DFT results

Formula & Case & Method & Remark & Ga 2p core-level shift (CLS) from the mean Ga binding energy in the pristine film [eV] \\
\hline
a-InGaZnO$_{4}$ (cooling rate 270 K/ps) & Ga atom (neighbours O at 1.86, 1.90 and 1.91 Å; H at 1.67 and 2.05 Å; nearest metal Zn at 3.17 Å; 1.67 Å from the defect) at an O vacancy holding two H (charge 0; as two H on metals; the missing O was bonded to 1 In, 1 Ga and 2 Zn; nearest metals Ga at 1.8 Å, Zn at 2.0 Å, In at 2.2 Å, Zn at 2.3 Å and In at 3.6 Å) & HSE06 ΔSCF on r²SCAN geometries & not checked against measurements; a learned potential made the glass & 0.39 \\